Calculated properties

Calculations on Mo at the Cu Σ3 (112)[1-10] symmetric tilt GB (fcc) (area per solute atom of 0.63 nm²) with DFT (r2SCAN) (remark: not checked against measurements) yield a surface segregation energy from a substitutional site in bulk Cu, solute at its most stable site on either fracture surface (negative if bound) of -0.09 eV.
Calculations on a defect pair of an interstitial H atom and Hf at the Al position in aluminum nitride (AlN) (charge +1, spin 1/2, about Cs symmetry, nucleus: N with 4 Al at 1.89 to 1.90 Å, 2.29 Å from the atom with the most spin) with hybrid DFT (HSE06) (remark: this charge is never the stable one) yield a site-projected net spin of p character (PAW sphere) of 0.045 electrons.
With rev-vdW-DF2, we obtain for an ordered monolayer of the phosphonic acid C10H6F17O3P (R-PO(OH)2 → RPO3* + H2, R = 1H,1H,2H,2H-perfluorodecyl) on Co(0001) (clean surface) (surface density 2.72 molecules per nm², 1 in each cell) (remark: this kind of calculation missed its lab check; such changes were mostly too negative) a change in work function after coating (Δφ) of 0.67 eV.
With LC-ωPBE-D3(BJ)/SMD//B3LYP-D4, we obtain for the Si–Cl bond-breaking reaction of SiH(SiH3)2–Cl, a cluster model for Si following halogen-based etching, with HF2⁻(aq) (extra explicit waters: 3, etchant: 1 M, mechanism: associative) (remark: this method missed its lab check; no saddle was found, so a constrained structure stands in for it) a G(TS2) − G(separated reactants) for the Si–Cl bond-breaking step at 25 °C of 2.9 kJ mol⁻¹.
With LAK on r2SCAN geometries, we obtain for an O atom (bonded to 3 Ga at 1.85 to 2.02 Å) in amorphous phase of In-Ga-Zn-O with 2:3:1 cation stoichiometry (no defects, quench #8) (remark: such values missed their lab check; a learned potential made the glass) a nuclear quadrupole coupling constant C_Q of ¹⁷O of 3.24 MHz.
Calculations on a defect pair of Y at the Zr position and P at the Si position in zircon-type ZrSiO4 (ground-state structure at each charge state q) with HSEsol (remark: not checked against measurements) yield a relaxation volume in charge state 0 of 5.9 Å³, a strain derivative of the formation energy in charge state 0 under tensile biaxial strain in the (001) plane of -165 meV/% and a slope of defect formation energy vs. axial tensile strain, uniaxial stress in the [100] direction, q = 0 of -78 meV/%.
Calculations on a Zr atom (in C6H18N3Zr; bonded to 3 N, and to 3 O of the surface) of the adsorbed product of the step O-H* + Zr(NMe2)4 → O-Zr(NMe2)3* + HNMe2 on amorphous HfO2 with 6.7 OH per nm² (coverage 0.84 per nm²) with PBEsol ΔSCF on r2SCAN+rVV10 geometries (remark: its lab check passed, but had no case like this; one small patch, and a learned potential made the glass; its calibration, in a metal, may not carry over; the product may have lower forms; less sure for a transition metal in a compound) yield a Zr 3d5/2 BE (vs. E_vac of the adsorbate-free surface, one-point calibration to experiment) of 184.58 eV.
Calculations on (Al, Mo) co-doped anatase TiO2 (2 Al_Ti + 1 Mo_Ti in 16 f.u.) (most favorable arrangement found, no external stress) with r2SCAN+rVV10 (remark: this method missed its lab check; these methods wrongly put other TiO2 phases below rutile) yield an energy relative to rutile of 28.3 meV per formula unit.
Calculations on sphalerite-type AlN with B and La occupying 12.5% and 12.5% of the cation sublattice, respectively (0 GPa, Al36B6La6N48 quasirandom supercell, single configuration) with DFT (PBEsol) (remark: not checked against measurements) yield a relative energy (wurtzite phase = 0) of 31.6 meV per formula unit.
Calculations on an Al/Cu-terminated θ-CuAl2(101) slab with adsorbed CN (supercell area of 1.41 nm²) with RPBE//rev-vdW-DF2 (remark: not checked against measurements) yield a ΔE_f per adsorbate at θ = 0.7 nm⁻² (ref. CH4(g), NH3(g), H2(g)) of 2.80 eV.
With DFT (PBEsol), we obtain for yttrium-doped wurtzite AlN (8.33% of cation sites) ((0001) layer, +2% biaxial strain, one quasi-random Al44Y4N48 structure, lowest polarization-inversion path found with no constraint on the path, 48 formula units) (remark: not checked against measurements) a ferroelectric switching barrier of 63.2 meV per formula unit.
Calculations on Ga on As's site next to Zn on Ga's site in zinc-blende GaAs [F-43m] (charge 0, spin 1/2, about Cs symmetry, nucleus: As with 4 Ga at 2.45 to 2.46 Å, 8.03 Å from the atom with the most spin, mean of 2 alike) with PBEsol on HSE06 geometries (remark: probably depends on the cell's size; rough, as it's sensitive to the k-mesh) yield a C_Q(⁷⁵As) of -8.47 MHz.